{"formula": "AgNO3", "sg": "R3c", "case": "(0001) surface", "xc": "r²SCAN+rVV10", "remark": "may be polar", "surface energy [J/m2]": 0.50}
{"formula": "Hg3SeS2", "sg": "No. 136", "case": "(101) facet", "xc": "r²SCAN+rVV10", "surface energy [J/m2]": 0.19}
{"formula": "TaCuSi", "sg": "No. 139", "case": "(114) facet", "xc": "r2SCAN", "surface energy [J/m2]": 2.12}
{"formula": "ZnHf2Zr3Ta2O16", "sg": "P21", "case": "(100) surface", "xc": "r2SCAN", "surface energy [J/m2]": 1.37}